| formula | system | method | remark | initial-state In 1s binding-energy shift (relative to its element's mean in the defect-free film) [eV] | initial-state In 1s binding-energy shift (relative to the same atom without the defect) [eV] |
|---|---|---|---|---|---|
| amorphous 3:2:1 indium-gallium-zinc oxide | In atom (bonded to 5 O and 1 H; to 5 O without the defect; 1.93 Å from the defect) at interstitial H (charge -1; as H on metal; nearest metals In at 1.8 Å, In at 1.9 Å, Ga at 2.9 Å, Ga at 3.0 Å and Ga at 3.1 Å) | r2SCAN | not checked against measurements; a learned potential made the glass; usually not the lowest form at this charge; includes a lasting rearrangement of the glass; without the cell's charged background, about 0.2 eV higher per unit of positive charge; with the core hole its sign may differ | 0.23 | -0.18 |